triclinic PdClF₂ [P1, #1] by HSE06 hybrid DFT -> calculated band gap 1.53 eV
rhombohedral K₄LiPa₃S₈ [R3̄m, #166] by HSE06 hybrid DFT -> calculated band gap 0.00 eV
cubic Pr₂Sn₂O₇ [Fd3̄m, #227] by HSE06 hybrid DFT (remark: 4f levels left out) -> calculated band gap 4.38 eV
rhombohedral CsPmIn₂Br₆ [R3, #146] by HSE06 hybrid DFT (remark: 4f levels left out) -> calculated band gap 3.78 eV
beta-GaS by GW (G0W0 from r²SCAN) -> calculated band gap 2.76 eV; vs lab value: band gap 2.4 eV (approximate)
orthorhombic InTa₂F₁₁ [Ibam, #72] by HSE06 hybrid DFT -> calculated band gap 4.03 eV
RuTa2O7F [Cmmm] by HSE06 hybrid DFT -> calculated band gap 1.84 eV
monoclinic Cs₃RbRe₂O₈ [C2/m, #12] by HSE06 hybrid DFT -> calculated band gap 2.25 eV